NH<sub>2</sub>NH on F/Ru(0001) at an F precoverage of 9.8 atoms/nm² (A = 1.02 nm²) was studied in rev-vdW-DF2, where its net Bader charge on the adsorbate equals 0.01 e, its work function change on adsorption equals -0.93 eV and its highest harmonic wavenumber of the adsorbate equals 3244 cm-1.